{"formula": "MnN", "sg": "P6₃mc", "xc": "r2SCAN", "shear modulus [GPa]": 44, "Young's modulus [GPa]": 121}
{"formula": "Y2GaRuO6", "sg": "P21/c", "xc": "r2SCAN", "shear modulus [GPa]": 77, "Young's modulus [GPa]": 205}
{"formula": "Ta₂NbC₂N", "sg": "P6₃/mmc", "xc": "r2SCAN", "shear modulus [GPa]": 213, "Young's modulus [GPa]": 527}
{"formula": "Mo₄Al₃Ge₅", "sg": "P1", "xc": "r2SCAN", "shear modulus [GPa]": 119, "Young's modulus [GPa]": 292}
{"formula": "LiBa2UO4N", "sg": "Cmme", "xc": "r2SCAN", "shear modulus [GPa]": 32, "Young's modulus [GPa]": 85}
{"formula": "Pb₄AsP₃", "sg": "P3̄", "xc": "r2SCAN+rVV10", "shear modulus [GPa]": 15, "Young's modulus [GPa]": 38}
{"formula": "double perovskite Ba₂MgMoO₆", "xc": "r2SCAN+U", "shear modulus [GPa]": 82, "Young's modulus [GPa]": 204}
{"formula": "WPt", "sg": "Pmma", "xc": "r2SCAN", "shear modulus [GPa]": 159, "Young's modulus [GPa]": 410}
{"formula": "NaNiIO₆", "sg": "P312", "xc": "r2SCAN+U", "shear modulus [GPa]": 41, "Young's modulus [GPa]": 102}
{"formula": "Ga₃Al", "sg": "Cm", "xc": "r2SCAN", "shear modulus [GPa]": 46, "Young's modulus [GPa]": 112}
{"formula": "FeIrSb₅Te", "sg": "C2/m", "xc": "PBEsol", "shear modulus [GPa]": 64, "Young's modulus [GPa]": 159}
{"formula": "WMoS4", "sg": "P-3m1", "xc": "r2SCAN+rVV10", "shear modulus [GPa]": 34, "Young's modulus [GPa]": 85}